Simulation summary

HSE06 predicts that Ag3Co(NH3)2(CN)6 (space group C2/c) has a calculated bandgap energy of 4.7 eV.
HSE06 gives rhombohedral La4Ce3TbN8 (space group R-3m) (remark: 4f levels left out) a calculated bandgap energy of 0.0 eV.
HSE06 gives monoclinic Rb2Y2BiO6 (space group C2/m) a calculated bandgap energy of 0.9 eV.
HSE06 predicts that monoclinic RbReCl6 (space group C2/c) has a calculated bandgap energy of 0.8 eV.
r²SCAN gives monoclinic Sr3Ag4In2 (space group C2/m) a calculated bandgap energy of 0.0 eV.
HSE06 gives monoclinic VSe4I (space group C2/c) a calculated bandgap energy of 0.0 eV.
HSE06 predicts that monoclinic Na3IrCl7 (space group Cm) has a calculated bandgap energy of 1.3 eV.
r²SCAN gives tetragonal La2PdAu3Ge4 (space group P-4m2) a calculated bandgap energy of 0.0 eV.
HSE06 gives tetragonal RbLiMgPo2 (space group I-4m2) a calculated bandgap energy of 2.0 eV.
HSE06 predicts that Pd8As2Se (space group C2/m) has a calculated bandgap energy of 0.0 eV.
r2SCAN+U+rVV10 gives monoclinic Cu(HSeO3)2·2H2O (space group P2_1/c) a calculated bandgap energy of 2.5 eV.
HSE06 gives C12H11ClN2O8 (space group C2/c) a calculated bandgap energy of 4.7 eV.